Calculated properties

r2SCAN+rVV10 gives a surface Si atom (bonded to H and 2 Si, and to P of the adsorbate; level with the adsorbate-free surface's top heavy atom) beside reacted PCl3 (split into Cl2P (on Si) and Cl (on Si)) on Si(100)-(2×1) with the dangling bond of every dimer atom saturated by one H (θ = 0.85 nm⁻²) (remark: other products may be lower) a bond length Si-H of 1.49 Å, a bond length Si-Si of 2.35 Å and a bond length Si-P (to the adsorbate) of 2.31 Å.

ωB97X-D3(BJ) predicts that gaseous CuCl(N2) (name: chloro(dinitrogen)copper) has a zero-point energy of 0.246 eV, a lowest harmonic wavenumber of 77 cm-1 and a highest harmonic wavenumber of 2479 cm-1.

B2GP-PLYP-D3(BJ)//ωB97X-D3(BJ) gives the gas-phase dissociation AlMe2(CH2Ph) → AlMe2 + CH2Ph (remark: not checked against measurements; spin-contaminated) a bond dissociation energy at 0 K of 3.15 eV.

PBE0-D3(BJ) on r2SCAN+rVV10 geometries gives the reaction Si-H + CH3OH → Si-OCH3 + H2 of one molecule with one Si-H bond in hydrogenated amorphous silicon carbonitride (SiCN:H) with 39% H (modelled as Si36N22C28H54) (at one 1.5 Å bond picked for a low transition state, with the attacked Si bonded to 2 H, 1 N and 1 C, and the leaving H to 1 Si) (remark: the glass is a bond-switching model) a theoretical gap of the cell at Γ (before the molecule comes) of 5.49 eV, a theoretical gap of the cell at Γ (with the molecule beside it, before it reacts) of 5.51 eV, a theoretical gap of the cell at Γ (at the transition state) of 5.46 eV and a theoretical gap of the cell at Γ (in the product) of 5.51 eV.

HSE06 predicts that tetragonal (P42/nmc) Hf0.5Zr0.5O2 co-doped with La on 12.5% and Ce on 6.25% of the cation sites, with compensating vacancies on 3.12% of the O sites (zero pressure, one Hf13Zr13La4Ce2O62 SQS) (remark: the same calculation in r2SCAN+rVV10 missed its lab check; the tetragonal cell is distorted, and is tetragonal only on average) has a mean static permittivity (at fixed strain) of 30.4, a lowest principal static permittivity (at fixed strain) of 24.9, a middle principal static permittivity (at fixed strain) of 32.6 and a highest principal static permittivity (at fixed strain) of 33.7.

r2SCAN gives the Si_i defect in zinc-blende Si0.5Ge0.5 (F-43m, cubic) (ordered alloy, total magnetic moment 1 μB for q = +1 and 0 μB for q = 0) (remark: one charge is never the lowest (negative U); one vibration describes it poorly; one charge would lose its carrier to a band; from an extrapolated curve; such values missed their lab check) a Huang Rhys factor (charge +1, from the geometry of charge 0) of 29.

HSE06 on r2SCAN geometries gives an O atom (bonded to 2 In and 2 Zn; 3.05 Å from the defect) at an O vacancy (charge 0; the missing O was bonded to 2 In and 1 Ga; nearest metals In at 1.5 Å, Ga at 1.7 Å, In at 2.5 Å, Zn at 3.2 Å and In at 3.5 Å) in low-density non-crystalline InGaZnO4 (mass density 5.53 g/cm³) (remark: such values missed their lab check; a learned potential made the glass) a quadrupole coupling C_Q of ¹⁷O of 2.74 MHz.

LC-ωPBE-D3(BJ)/SMD//B3LYP-D4 gives Si–O bond cleavage by H2SO4 in the low-k organosilicate cluster model Si(CH3)(OH)2-OSiH3 in aqueous solution (3 additional explicit water molecules, 1 M preassociated etchant, associative pathway) (remark: this method missed its lab check) a Gibbs energy of the reactant complex relative to the separated reactants (25 °C) of 10.3 kJ/mol, a Gibbs energy of the first transition state relative to the separated reactants (Si-O forms and H transfer, 25 °C) of 62.6 kJ/mol, a Gibbs energy of the intermediate relative to the separated reactants (adduct, 25 °C) of 56.1 kJ/mol, a Gibbs energy of the second transition state relative to the separated reactants (Si-O breaks and H transfer, 25 °C) of 80.3 kJ/mol and a Gibbs energy of the product complex relative to the separated reactants (25 °C) of 34.7 kJ/mol.

RPBE on r2SCAN geometries gives Ag_i migration in HfN (Fm-3m, cubic) (remark: not checked against measurements) a migration barrier (in all three dimensions) of 1.91 eV, a solution energy at the highest saddle (against bulk Ag) of 12.27 eV, an energy of the true interstitial above the lowest form, where it takes a host atom's site of 1.50 eV and a migration barrier as a true interstitial, never resting on a host atom's site of 0.42 eV.

r2SCAN-D4//ωB97X-D3(BJ) predicts that the gas-phase ion-pair formation e⁻ + Mo(NtBu)2Me2 → Mo(NtBu)Me2⁻ + NtBu⁺ (rearranged) + e⁻ (remark: not checked against measurements; a ground state's spin is unsure) has a thermochemical threshold energy at 0 K of 10.34 eV.

r2SCAN gives defect-free O site near the all-amorphous interface of HfO2 on In2O3 (0.7 Å into the amorphous HfO2 from interface 2, total charge +1, reaction: O-H → H on another O, sought towards the channel's middle) (remark: one path at one site in one model; not checked against measurements) a forward barrier of 0.82 eV, a reverse barrier of 1.05 eV and a reaction energy (final less initial state) of -0.23 eV.

ωB97M-V//ωB97X-D3(BJ) gives the electron-attachment-induced cleavage of vapor-phase SiFClBrI into neutral SiFClI and the atomic bromine anion (remark: not checked against measurements) a thermochemical threshold energy at 0 K of 0.67 eV.

ωB97X-D3(BJ) gives the gas-phase ligand exchange SiH3N(CH3)2 + AlH(CH3)2 → SiH4 + Al(N(CH3)2)(CH3)2 a Si-H distance (new bond in the first product) of 1.48 Å, a Si-H Mayer bond order (new bond in the first product) of 0.96, a Hirshfeld charge on the Si in the first product of 0.29 e, a Al-N distance (new bond in the second product) of 1.78 Å, a Al-N Mayer bond order (new bond in the second product) of 1.14 and a Hirshfeld charge on the Al in the second product of 0.57 e.

r2SCAN predicts that an O atom (bonded to 1 In and 2 Ga; to 1 In and 3 Ga without the defect; 3.64 Å from the defect) at interstitial H (charge -1; as a hydroxyl; nearest metals In at 2.4 Å, In at 2.5 Å, In at 2.6 Å, Ga at 2.8 Å and In at 3.1 Å) in amorphous In-Ga oxide (In:Ga = 2:1) (remark: such values missed their lab check; a learned potential made the glass; the structure isn't a minimum in HSE06; it may ionize in a larger cell; metals trap two of the electrons, and in HSE06 such forms are almost never as stable as charge +1) has a quadrupole coupling C_Q of ¹⁷O of -2.92 MHz and a field-gradient asymmetry η of 0.88.

r2SCAN+rVV10 predicts that a polar o-phase (Pca21) HfO2 (010) film with 6 layers of metal ions and vacuum on both sides (polar along c, each face carrying 2 NH in place of 2 O per 26 Å²) (remark: not checked against measurements) has a surface stress along the cell's 5.04 Å edge (positive if tensile) of -0.83 N/m, a surface stress perpendicular to the cell's 5.04 Å edge (positive if tensile) of 1.37 N/m and a magnitude of the shear surface stress along the cell's 5.04 Å edge of 0.04 N/m.

B2GP-PLYP-D3(BJ)//ωB97X-D3(BJ) predicts that the gas-phase dissociative electron attachment e⁻ + GeH3(OiPr) → GeH2(OiPr)⁻ + H (remark: not checked against measurements) has a thermochemical threshold energy at 0 K of 1.67 eV.

HSE06 predicts that an O vacancy near the interface of GeO2 on Ge(001) (0.8 Å into the Ge from interface 2, at a site bonded to 2 Ge, Fermi level at the VBM of Ge, against O2 molecules) (remark: one site in one model; not checked against measurements) has a formation energy (charge 0) of 3.01 eV.

B2GP-PLYP-D3(BJ)//ωB97X-D3(BJ) predicts that gaseous MoOClI (name: chloroiodooxomolybdenum) (remark: not checked against measurements) has a vertical ionization energy of 9.07 eV, an adiabatic ionization energy of 8.62 eV and an adiabatic electron affinity of 2.16 eV.

binary-encounter-Bethe (BEB) theory on Hartree-Fock orbitals with an ωB97M-V threshold predicts that gaseous IrI(CO) (name: carbonyliodoiridium) (remark: not checked against measurements; Hartree-Fock's electronic state may differ from DFT's; a ground state's spin is unsure) has an electron-impact ionization rate coefficient (Maxwellian electrons, kT = 2 eV) of 8.2e-16 m³/s, an electron-impact ionization rate coefficient (Maxwellian electrons, kT = 3 eV) of 5.2e-15 m³/s, an electron-impact ionization rate coefficient (Maxwellian electrons, kT = 5 eV) of 2.7e-14 m³/s and an electron-impact ionization rate coefficient (Maxwellian electrons, kT = 10 eV) of 1.1e-13 m³/s.

r2SCAN ΔSCF on r2SCAN+rVV10 geometries predicts that an O atom (bonded to Ru; accepting an H bond from O; one of 2 alike) of intact adsorbed RuO4 on hydroxylated monoclinic ZrO2(-111), with 4.5 bridging OH per nm² (coverage 0.75 per nm²) (remark: its lab check passed, but had no case like this; a bond of the surface opens) has an initial-state part of the O 1s shift (relative to the substrate's own line) of 2.18 eV.

r2SCAN+rVV10 predicts that the reaction Ta(NtBu)(NMe2)3 → C10H26N4Ta* + H* (by C-H scission; Ta(NtBu)(NMe2)3 = (tert-butylimido)tris(dimethylamido)tantalum) at a full inhibitor layer of butanethiol (bound by BuSH → C4H9* + S* + ½ H2; 2.7 per nm²) on bare W(110) (1.48 nm² cell) has a Bader charge of the reacting W atom at the transition state of 0.29 e, a Bader charge of the reacting C atom at the transition state of 0.56 e and a Bader charge of the reacting H atom at the transition state of -0.26 e.

r2SCAN gives the Pd_Co defect in CoSi2 (Fm-3m, cubic) (remark: not checked against measurements) a formation energy relative to that of Pd's most stable site (extreme Co-rich limit, where a native defect costs no energy) of 0.00 eV, a formation energy relative to that of Pd's most stable site (extreme Si-rich limit, where a native defect costs no energy) of 0.00 eV and a formation energy relative to that of Pd's most stable site (chemical potentials midway between their two extremes) of 0.00 eV.

r2SCAN-D4//ωB97X-D3(BJ) gives the reactant complex of the gas-phase reaction MoH2Cp2 + SiH3NHSiH3 → MoH(N(SiH3)2)Cp2 + H2 (singlet; second reactant: a molecular model of an imide bridge; surface modeled: silicon nitride) (remark: not checked against measurements) an enthalpy at 298 K relative to the separated reactants of -29.0 kJ/mol.

scalar-relativistic r2SCAN gives the silver–barium neutral-atom pair in isolation (lowest electronic state found, unrestricted calculation) (remark: spin-contaminated, so the true ground state's may differ) a net number of unpaired spins (0.6 Å apart) of 3.